tetragonal (P42/nmc) ZrO2 with Sc on 3.12% of the cation sites and F on 1.56% of the anion sites, stress-free, one quasi-random Zr31ScO63F cell
functional: DFT (LDA)
remark: not checked against measurements
computed band gap (counting any defect levels): 3.95 eV

isolated neutral Ba–Os atom pair, vs. Ecm, classical scattering on the repulsive part of V(r), lowest state found
functional: scalar-relativistic ωB97M-V
remark: not checked against measurements
momentum-transfer cross section (at 100 eV): 5.55 Å²
momentum-transfer cross section (at 300 eV): 3.77 Å²
momentum-transfer cross section (at 1000 eV): 2.22 Å²
momentum-transfer cross section (at 3000 eV): 1.25 Å²

Pt6 cluster on freestanding monolayer MoS2 with one in 16 top S atoms missing, lowest-energy geometry found, no chemical reaction with the support
functional: DFT-PBEsol
remark: the same calculation in r2SCAN+rVV10 missed its lab check; each separated part has a vacancy of its own
binding energy per atom against isolated adatoms (positive if bound): -1.10 eV
energy to detach one atom as an isolated adatom: -0.97 eV
energy to split into adsorbed clusters of 4 and 2 atoms: -0.16 eV
energy to split into adsorbed clusters of 3 and 3 atoms: -0.43 eV

elementary step H2O* + I* → HI* + OH* on Ni/Si-terminated NiSi(111)
functional: rev-vdW-DF2
remark: this method missed its lab check
activation barrier from the separately adsorbed reactants: 0.61 eV

ceria (CeO2), nitrogen incorporated on the oxygen sublattice
functional: DFT-r2SCAN
remark: this charge state isn't settled
Bader charge of the N atom (defect charge +5): 0.43 e
Bader charge of the N atom (defect charge +4): 0.16 e
Bader charge of the N atom (defect charge +2): -0.43 e
Bader charge of the N atom (defect charge -1): -1.37 e

Fe adatom defect in free-standing monolayer WSe2 (2H phase)
functional: dielectric-dependent range-separated hybrid r2SCAN
remark: such values missed their lab check
transition level above valence band (+1/0): 1.30 eV
transition level below conduction band (+1/0): 1.27 eV
transition level relative to the vacuum level (+1/0): -4.46 eV

single-layer h-BN (no substrate) with Si_B next to V_N
functional: dielectric-dependent range-separated hybrid r2SCAN
remark: a charge is only barely stable; such values missed their lab check
transition level above valence band (+2/+1): 0.05 eV
transition level relative to the vacuum level (+2/+1): -7.80 eV

Ca-doped m-HfO2 (P21/c), 3.12 cat% Ca, with 1.56% compensating O vacancies, epitaxially strained to the (001) plane of the polar phase at +2% biaxial strain, in its own lowest-energy orientation, single Hf31CaO63 SQS
functional: r2SCAN+rVV10
mean Bader charge of Ca: 1.57 e
mean Bader charge of Hf: 2.72 e
mean Bader charge of O: -1.36 e

TiO2:Si (rutile, 1 Si_Ti in 8 f.u.), stress-free, space group C2/m, the ideal rutile cell's axes a ≤ b
functional: DFT (LDA)
remark: the same calculation in PBEsol on the r2SCAN+rVV10 structure missed its lab check
optical permittivity along a: 6.79
optical permittivity along b: 6.79
optical permittivity along c: 8.08

layered hexagonal AlN co-doped with 8.33 cat% Ca and 4.17 cat% Ta, held flat, cell and ions relaxed to zero stress, single Al42Ca4Ta2N48 SQS cell
functional: r2SCAN+rVV10
remark: not checked against measurements
lattice constant a: 3.362 Å
lattice constant c: 4.229 Å

Ta segregated at the Σ3 (112)[1-10] symmetric tilt grain boundary in fcc Cu, 0.63 nm² per solute atom
functional: DFT-PBEsol
remark: the same calculation in r2SCAN missed its lab check
segregation energy from a substitutional site in bulk Cu (negative if bound) (most stable site): -0.31 eV

solid ruthenium formation via RuCl4(g) + 2/3 B2H6(g) → Ru(s) + 4/3 BCl3(g) + 2 H2(g)
functional: optB88-vdW//rev-vdW-DF2
remark: this method missed its lab check, putting depositions too far uphill
electronic reaction energy: -3.58 eV
reaction free energy with each gas at 1 bar (200 °C): -4.61 eV
reaction free energy with each gas at 1 bar (300 °C): -4.78 eV
reaction free energy with each gas at 1 bar (400 °C): -4.95 eV

methylated amorphous SiO2 with 2.8 × 10¹⁴ Si-CH3/cm² and 1.4 × 10¹⁴ OH/cm² (SiOCH model), reaction HCOOH → CH2O2(CH3)* (in which the surface's Si-C bond parts, with what it took from the surface in brackets), lateral cell area: 1.45 nm²
functional: HSE06-D3(BJ)//r2SCAN+rVV10
remark: r2SCAN+rVV10 missed its lab check on barriers; one patch of a glass that a learned potential made; the slab may have a lower form
activation barrier (from the adsorbed state): 3.23 eV
transition-state energy (relative to the separated reactants): 2.45 eV

adsorbed Ta(HI)(NH) species on the N-terminated (10-11) facet of ε-phase TaN
functional: RPBE//rev-vdW-DF2
remark: the same calculation in rev-vdW-DF2 missed its lab check
formation energy (against Ta(s), HI(g), NH3(g) and H2(g)): -0.61 eV

Pca2_1 HfO2 (001) slab in vacuum (6 cation layers), polar along c, 1 O removed from each face per 26 Å² cell and 2 F added per O removed, polarity labels refer to the as-cut slab
functional: r2SCAN+rVV10
remark: not checked against measurements; the film left that phase as it relaxed, and what it became depends on the search
mean cation Bader charge in cation layer 1 (counted from the polarization's positive face): 2.66 e
mean cation Bader charge in cation layer 2 (counted from the polarization's positive face): 2.65 e
mean cation Bader charge in cation layer 3 (counted from the polarization's positive face): 2.65 e
mean cation Bader charge in cation layer 4 (counted from the polarization's positive face): 2.65 e
mean cation Bader charge in cation layer 5 (counted from the polarization's positive face): 2.65 e
mean cation Bader charge in cation layer 6 (counted from the polarization's positive face): 2.66 e

Hf0.5Zr0.5O2 in the tetragonal P42/nmc phase with 6.25% cerium substitution on the cation sublattice, epitaxially strained to the (111) plane of the polar phase at -2% biaxial strain, in its own lowest-energy orientation, single Hf15Zr15Ce2O64 SQS
functional: r2SCAN+rVV10
remark: not checked against measurements; the tetragonal cell is distorted, and is tetragonal only on average
computed band gap (counting any defect levels): 2.51 eV

cubic diamond (C), arsenic-nitrogen pair (As_C–N_C), charge-state-specific ground-state geometry
functional: DFT-r2SCAN
lowest principal value of the elastic dipole (positive if it expands the crystal) (charge 0): 10.2 eV
middle principal value of the elastic dipole (positive if it expands the crystal) (charge 0): 31.8 eV
highest principal value of the elastic dipole (positive if it expands the crystal) (charge 0): 64.8 eV

amorphous Ga-Zn-O with Ga:Zn = 2:1, Ga atom (with a share of the trapped electrons; neighbours O at 1.91, 1.92 and 1.94 Å; nearest metal Ga at 2.40 Å; 2.02 Å from the defect) at an O vacancy holding one H (charge -1; as H on metal; the missing O was bonded to 2 Ga and 1 Zn; nearest metals Ga at 1.3 Å, Ga at 2.0 Å, Zn at 2.1 Å, Ga at 3.1 Å and Ga at 3.3 Å)
functional: r2SCAN ΔSCF
remark: not checked against measurements; a learned potential made the glass; metals trap two of the electrons, and in HSE06 such forms are almost never as stable as charge +1; without the cell's charged background, about 0.2 eV higher per unit of positive charge
core-level Ga 2p binding-energy shift (relative to its element's mean in the defect-free film): -0.20 eV

isolated neutral B–Ar atom pair, vs. Ecm, classical scattering on the repulsive part of V(r), lowest state found
functional: scalar-relativistic PBE0
remark: not checked against measurements
momentum-transfer cross section (at 100 eV): 2.07 Å²
momentum-transfer cross section (at 300 eV): 1.02 Å²
momentum-transfer cross section (at 1000 eV): 0.393 Å²
momentum-transfer cross section (at 3000 eV): 0.144 Å²

oxygen vacancy (V_O) in amorphous indium gallium zinc oxide with In:Ga:Zn = 10:1:1, 4 sites averaged, 2 In and 1 Ga around the O site, EF at the conduction band minimum, chemical potential referenced to ½O2
functional: DFT-HSE06
remark: a learned potential made the glass; not checked against measurements; some of its traps are shallow in r2SCAN, and may ionise in a larger cell
formation energy (charge 0): 3.37 eV

the gas-phase dissociative electron attachment e⁻ + CrO2Me2 → CrO2Me⁻ + CH3
functional: r2SCAN-D4//ωB97X-D3(BJ)
remark: not checked against measurements; the double hybrid and the other functionals disagree
thermochemical threshold energy at 0 K: -0.04 eV

SiH3CH3 adsorbed on Si-terminated PtSi(011) (axes b < a < c)
functional: r2SCAN+rVV10//rev-vdW-DF2
remark: the same calculation in rev-vdW-DF2 missed its lab check on binding energies
harmonic free energy of adsorption at 10 Pa (200 °C): 0.72 eV
harmonic free energy of adsorption at 10 Pa (300 °C): 0.92 eV
harmonic free energy of adsorption at 10 Pa (400 °C): 1.12 eV

gas-phase reaction HfI4 + HOSiH2OSiH2OH → Hf(OSiH2OSiH2OH)I3 + HI, second reactant: a molecular model of a pair of neighbouring silanols; surface modeled: silica
functional: ωB97X-D3(BJ)
Hf-I distance (reacting bond in the first reactant): 2.64 Å
Hf-I Mayer bond order (reacting bond in the first reactant): 1.26
Hirshfeld charge on the Hf in the first reactant: 0.39 e
H-O distance (shorter reacting bond in the second reactant): 0.96 Å
H-O Mayer bond order (shorter reacting bond in the second reactant): 0.94
H-O distance (longer reacting bond in the second reactant): 0.97 Å

monoclinic (P21/c) Hf0.5Zr0.5O2 with La on 3.12% of the cation sites and Ta on 3.12% of the cation sites, stress-free, one quasi-random Hf15Zr15LaTaO64 cell
functional: HSE06 on r2SCAN+rVV10 geometries
remark: not checked against measurements
computed band gap (counting any defect levels): 5.22 eV

otherwise H-saturated Si(110) surface, band of the bend of SiH bonded to Ge and two Si (2 modes per cell) at the reacting site before the step SiH2Cl2(g) → SiH2Cl* + Cl* (at two bonded surface atoms (bare Ge and bare Ge)), lateral cell size 1.3 nm²
functional: DFT-PBEsol
remark: not checked against measurements; rough, from few k-points
infrared intensity (per cell, summed over both in-plane directions): 450 km/mol

Ge (Fd-3m) with Sn on 0.781% of the Ge sites (3.4×10²⁰ cm⁻³), periodic array of neutral dopants, at the undoped r2SCAN lattice, no spin-orbit coupling, conduction band edge taken at L
functional: TASK on r2SCAN geometries
remark: not checked against measurements
number of free carriers per dopant in the host's bands: 0.00

substrate-free ZrO2 film 8 cation layers thick, cut parallel to the (011) plane of the antipolar Pbca crystal, H2O adsorbed on both surfaces at 6 per 74 Å² each, indexed to lattice parameters 10.1, 5.3 and 5.1 Å
functional: r2SCAN+rVV10
remark: not checked against measurements; sensitive to the arrangement of H; the k-mesh can miss a band edge
electron affinity (from the bulk band edge, mean of both faces): 1.70 eV

aqueous conversion of [Cu(NH2OH)2(H2O)4]²⁺ (octahedral, doublet, ligand bound by 1 O on N and 1 amine N, protonated at O on N and amine N) to [Cu(NH2OH)2(H2O)3]²⁺ (square pyramidal, doublet, ligand bound by 2 amine N, protonated at O on N ×2), balanced by liquid water; ligand, in any protonation state: hydroxylamine
functional: PBE0-D3(BJ)/SMD//B3LYP-D4 with no outer waters
remark: not checked against measurements
standard Gibbs energy change at 25 °C: 6.8 kJ/mol

wurtzite GaN:Sc with 16.7% cation substitution and Sc columns running along the c axis, Ga40Sc8N48 supercell, cell shape and volume relaxed to zero stress
functional: HSE06 on r2SCAN+rVV10 geometries
remark: this method missed its lab check
computed band gap (counting any defect levels): 3.61 eV

gas-phase reaction e + SiHClBr2 → SiClBr2 + H⁺ + 2e
functional: r2SCAN-D4//ωB97X-D3(BJ)
remark: not checked against measurements
thermochemical threshold energy at 0 K: 17.17 eV

a-InGaZnO4 cooled at a rate of 3 × 10¹² K/s, O atom (bonded to 3 In; 3.36 Å from the defect) at interstitial H (charge -1; as H on metal; nearest metals Ga at 1.7 Å, Zn at 1.8 Å, Ga at 2.5 Å, In at 2.9 Å and In at 3.2 Å)
functional: LAK on r2SCAN geometries
remark: such values missed their lab check; a learned potential made the glass; usually not the lowest form at this charge
quadrupole coupling C_Q of ¹⁷O: 3.35 MHz

aqueous conversion of [Fe(C2H4O7P2)(H2O)4]²⁻ (octahedral, quintet, ligand bound by 2 phosphoryl O, protonated at alcohol O) to [Fe(C2H5O7P2)(OH)(H2O)]²⁻ (tetrahedral, quintet, ligand bound by 2 phosphoryl O, protonated at alcohol O and phosphoryl O), balanced by liquid water; ligand, in any protonation state: 1-hydroxyethane-1,1-diphosphonate
functional: LC-ωPBE-D3(BJ)/SMD//B3LYP-D4 with no outer waters
remark: not checked against measurements
standard Gibbs energy change at 25 °C: -7.9 kJ/mol